compound  case  functional  result
isolated neutral Br–La atom pair  lowest electronic state identified  scalar-relativistic r2SCAN  highest occupied one-electron energy level at an internuclear separation of 2.2 Å -2.78 eV; highest occupied one-electron energy level at an internuclear separation of 2.4 Å -3.01 eV
isolated neutral Al–P atom pair  lowest electronic state identified  scalar-relativistic r2SCAN  highest occupied one-electron energy level at an internuclear separation of 1.5 Å -6.38 eV; highest occupied one-electron energy level at an internuclear separation of 1.6 Å -6.10 eV; highest occupied one-electron energy level at an internuclear separation of 1.8 Å -5.69 eV; highest occupied one-electron energy level at an internuclear separation of 2 Å -5.45 eV
isolated neutral Se–Lu atom pair  lowest electronic state identified  scalar-relativistic r2SCAN  highest occupied one-electron energy level at an internuclear separation of 1.4 Å -4.01 eV; highest occupied one-electron energy level at an internuclear separation of 1.5 Å -4.19 eV; highest occupied one-electron energy level at an internuclear separation of 1.6 Å -4.08 eV; highest occupied one-electron energy level at an internuclear separation of 1.8 Å -4.09 eV; highest occupied one-electron energy level at an internuclear separation of 2 Å -4.27 eV; highest occupied one-electron energy level at an internuclear separation of 2.2 Å -4.50 eV
isolated neutral Cl–Zn atom pair  lowest electronic state identified  scalar-relativistic r2SCAN  highest occupied one-electron energy level at an internuclear separation of 0.2 Å -4.61 eV; highest occupied one-electron energy level at an internuclear separation of 0.25 Å -3.97 eV; highest occupied one-electron energy level at an internuclear separation of 0.3 Å -3.30 eV; highest occupied one-electron energy level at an internuclear separation of 0.35 Å -2.98 eV; highest occupied one-electron energy level at an internuclear separation of 0.4 Å -3.34 eV; highest occupied one-electron energy level at an internuclear separation of 0.45 Å -3.58 eV
an isolated pair of neutral As and Zr atoms  lowest electronic state found  scalar-relativistic r2SCAN  highest occupied one-electron energy level at an internuclear separation of 1.3 Å -3.36 eV; highest occupied one-electron energy level at an internuclear separation of 1.4 Å -3.47 eV; highest occupied one-electron energy level at an internuclear separation of 1.5 Å -3.84 eV; highest occupied one-electron energy level at an internuclear separation of 1.6 Å -3.77 eV; highest occupied one-electron energy level at an internuclear separation of 1.8 Å -4.27 eV; highest occupied one-electron energy level at an internuclear separation of 2 Å -4.46 eV
an isolated pair of neutral Mn and Hg atoms  lowest electronic state found  scalar-relativistic r2SCAN  highest occupied one-electron energy level at an internuclear separation of 0.3 Å -1.69 eV; highest occupied one-electron energy level at an internuclear separation of 0.35 Å -3.21 eV; highest occupied one-electron energy level at an internuclear separation of 0.4 Å -4.67 eV; highest occupied one-electron energy level at an internuclear separation of 0.45 Å -4.79 eV; highest occupied one-electron energy level at an internuclear separation of 0.5 Å -4.88 eV; highest occupied one-electron energy level at an internuclear separation of 0.6 Å -4.52 eV
isolated neutral K–Ga atom pair  lowest electronic state identified  scalar-relativistic r2SCAN  highest occupied one-electron energy level at an internuclear separation of 0.2 Å -2.10 eV; highest occupied one-electron energy level at an internuclear separation of 0.25 Å -3.94 eV; highest occupied one-electron energy level at an internuclear separation of 0.3 Å -3.81 eV; highest occupied one-electron energy level at an internuclear separation of 0.35 Å -5.29 eV; highest occupied one-electron energy level at an internuclear separation of 0.4 Å -5.02 eV; highest occupied one-electron energy level at an internuclear separation of 0.45 Å -4.04 eV
isolated neutral He–Zn atom pair  lowest electronic state identified  scalar-relativistic r2SCAN  highest occupied one-electron energy level at an internuclear separation of 1.2 Å -4.55 eV; highest occupied one-electron energy level at an internuclear separation of 1.3 Å -4.71 eV; highest occupied one-electron energy level at an internuclear separation of 1.4 Å -4.87 eV; highest occupied one-electron energy level at an internuclear separation of 1.5 Å -5.03 eV; highest occupied one-electron energy level at an internuclear separation of 1.6 Å -5.19 eV; highest occupied one-electron energy level at an internuclear separation of 1.8 Å -5.47 eV
isolated neutral Al–Bi atom pair  lowest electronic state identified  scalar-relativistic r2SCAN  highest occupied one-electron energy level at an internuclear separation of 0.6 Å -2.97 eV; highest occupied one-electron energy level at an internuclear separation of 0.7 Å -3.86 eV; highest occupied one-electron energy level at an internuclear separation of 0.8 Å -7.10 eV; highest occupied one-electron energy level at an internuclear separation of 0.9 Å -7.26 eV; highest occupied one-electron energy level at an internuclear separation of 1 Å -7.22 eV; highest occupied one-electron energy level at an internuclear separation of 1.1 Å -6.91 eV
isolated neutral Ti–Rh atom pair  lowest electronic state identified  scalar-relativistic r2SCAN  highest occupied one-electron energy level at an internuclear separation of 1.2 Å -3.18 eV; highest occupied one-electron energy level at an internuclear separation of 1.3 Å -3.10 eV; highest occupied one-electron energy level at an internuclear separation of 1.4 Å -3.02 eV; highest occupied one-electron energy level at an internuclear separation of 1.5 Å -2.94 eV; highest occupied one-electron energy level at an internuclear separation of 1.6 Å -2.62 eV; highest occupied one-electron energy level at an internuclear separation of 1.8 Å -3.13 eV
isolated neutral Be–Cl atom pair  lowest electronic state identified  scalar-relativistic r2SCAN  highest occupied one-electron energy level at an internuclear separation of 0.7 Å -2.85 eV; highest occupied one-electron energy level at an internuclear separation of 0.8 Å -3.73 eV; highest occupied one-electron energy level at an internuclear separation of 0.9 Å -4.33 eV; highest occupied one-electron energy level at an internuclear separation of 1 Å -4.47 eV; highest occupied one-electron energy level at an internuclear separation of 1.1 Å -4.52 eV; highest occupied one-electron energy level at an internuclear separation of 1.2 Å -4.59 eV
isolated neutral Al–Sn atom pair  lowest electronic state identified  scalar-relativistic r2SCAN  highest occupied one-electron energy level at an internuclear separation of 2 Å -4.59 eV; highest occupied one-electron energy level at an internuclear separation of 2.2 Å -4.61 eV; highest occupied one-electron energy level at an internuclear separation of 2.4 Å -4.76 eV
isolated neutral Ne–Sb atom pair  lowest electronic state identified  scalar-relativistic r2SCAN  highest occupied one-electron energy level at an internuclear separation of 1.1 Å -3.94 eV; highest occupied one-electron energy level at an internuclear separation of 1.2 Å -3.85 eV; highest occupied one-electron energy level at an internuclear separation of 1.3 Å -3.82 eV; highest occupied one-electron energy level at an internuclear separation of 1.4 Å -3.83 eV; highest occupied one-electron energy level at an internuclear separation of 1.5 Å -3.87 eV; highest occupied one-electron energy level at an internuclear separation of 1.6 Å -3.91 eV
isolated neutral Kr–Zr atom pair  lowest electronic state identified  scalar-relativistic r2SCAN  highest occupied one-electron energy level at an internuclear separation of 1.3 Å -4.11 eV; highest occupied one-electron energy level at an internuclear separation of 1.4 Å -3.48 eV; highest occupied one-electron energy level at an internuclear separation of 1.5 Å -3.13 eV; highest occupied one-electron energy level at an internuclear separation of 1.6 Å -2.95 eV; highest occupied one-electron energy level at an internuclear separation of 1.8 Å -3.02 eV; highest occupied one-electron energy level at an internuclear separation of 2 Å -3.18 eV
isolated neutral Ge–Sr atom pair  lowest electronic state identified  scalar-relativistic r2SCAN  highest occupied one-electron energy level at an internuclear separation of 0.3 Å -4.36 eV; highest occupied one-electron energy level at an internuclear separation of 0.35 Å -4.75 eV; highest occupied one-electron energy level at an internuclear separation of 0.4 Å -2.19 eV; highest occupied one-electron energy level at an internuclear separation of 0.45 Å -3.55 eV; highest occupied one-electron energy level at an internuclear separation of 0.5 Å -4.35 eV; highest occupied one-electron energy level at an internuclear separation of 0.6 Å -4.03 eV
isolated neutral Fe–Co atom pair  lowest electronic state identified  scalar-relativistic r2SCAN  highest occupied one-electron energy level at an internuclear separation of 2 Å -4.31 eV
isolated neutral O–Ag atom pair  lowest electronic state identified  scalar-relativistic r2SCAN  highest occupied one-electron energy level at an internuclear separation of 0.5 Å -5.38 eV; highest occupied one-electron energy level at an internuclear separation of 0.6 Å -5.19 eV; highest occupied one-electron energy level at an internuclear separation of 0.7 Å -5.19 eV; highest occupied one-electron energy level at an internuclear separation of 0.8 Å -5.14 eV; highest occupied one-electron energy level at an internuclear separation of 0.9 Å -5.14 eV; highest occupied one-electron energy level at an internuclear separation of 1 Å -5.32 eV
isolated neutral Ne–Hg atom pair  lowest electronic state identified  scalar-relativistic r2SCAN  highest occupied one-electron energy level at an internuclear separation of 0.6 Å -5.39 eV; highest occupied one-electron energy level at an internuclear separation of 0.7 Å -4.82 eV; highest occupied one-electron energy level at an internuclear separation of 0.8 Å -4.06 eV; highest occupied one-electron energy level at an internuclear separation of 0.9 Å -3.63 eV; highest occupied one-electron energy level at an internuclear separation of 1 Å -3.35 eV; highest occupied one-electron energy level at an internuclear separation of 1.1 Å -2.91 eV
isolated neutral Sr–Ba atom pair  lowest electronic state identified  scalar-relativistic r2SCAN  highest occupied one-electron energy level at an internuclear separation of 0.35 Å -3.90 eV; highest occupied one-electron energy level at an internuclear separation of 0.4 Å -4.33 eV; highest occupied one-electron energy level at an internuclear separation of 0.45 Å -4.20 eV; highest occupied one-electron energy level at an internuclear separation of 0.5 Å -4.73 eV; highest occupied one-electron energy level at an internuclear separation of 0.6 Å -3.89 eV; highest occupied one-electron energy level at an internuclear separation of 0.7 Å -2.73 eV
an isolated pair of neutral Sc and Lu atoms  lowest electronic state found  scalar-relativistic r2SCAN  highest occupied one-electron energy level at an internuclear separation of 0.7 Å -4.77 eV; highest occupied one-electron energy level at an internuclear separation of 0.8 Å -4.46 eV; highest occupied one-electron energy level at an internuclear separation of 0.9 Å -4.39 eV; highest occupied one-electron energy level at an internuclear separation of 1 Å -3.82 eV; highest occupied one-electron energy level at an internuclear separation of 1.1 Å -3.82 eV; highest occupied one-electron energy level at an internuclear separation of 1.2 Å -3.62 eV
an isolated pair of neutral H and Li atoms  lowest electronic state found  scalar-relativistic r2SCAN  highest occupied one-electron energy level at an internuclear separation of 0.05 Å -5.69 eV; highest occupied one-electron energy level at an internuclear separation of 0.07 Å -5.65 eV; highest occupied one-electron energy level at an internuclear separation of 0.1 Å -5.60 eV; highest occupied one-electron energy level at an internuclear separation of 0.125 Å -5.55 eV; highest occupied one-electron energy level at an internuclear separation of 0.15 Å -5.48 eV; highest occupied one-electron energy level at an internuclear separation of 0.2 Å -5.31 eV
isolated neutral Ca–Ni atom pair  lowest electronic state identified  scalar-relativistic r2SCAN  highest occupied one-electron energy level at an internuclear separation of 0.5 Å -3.60 eV; highest occupied one-electron energy level at an internuclear separation of 0.6 Å -2.85 eV; highest occupied one-electron energy level at an internuclear separation of 0.7 Å -3.72 eV; highest occupied one-electron energy level at an internuclear separation of 0.8 Å -3.99 eV; highest occupied one-electron energy level at an internuclear separation of 0.9 Å -3.89 eV; highest occupied one-electron energy level at an internuclear separation of 1 Å -3.74 eV
an isolated pair of neutral Zr and Bi atoms  lowest electronic state found  scalar-relativistic r2SCAN  highest occupied one-electron energy level at an internuclear separation of 2.4 Å -4.40 eV
an isolated pair of neutral Ag and Au atoms  lowest electronic state found  scalar-relativistic r2SCAN  highest occupied one-electron energy level at an internuclear separation of 1.5 Å -4.53 eV; highest occupied one-electron energy level at an internuclear separation of 1.6 Å -4.64 eV; highest occupied one-electron energy level at an internuclear separation of 1.8 Å -5.10 eV; highest occupied one-electron energy level at an internuclear separation of 2 Å -5.62 eV; highest occupied one-electron energy level at an internuclear separation of 2.2 Å -5.97 eV; highest occupied one-electron energy level at an internuclear separation of 2.4 Å -5.90 eV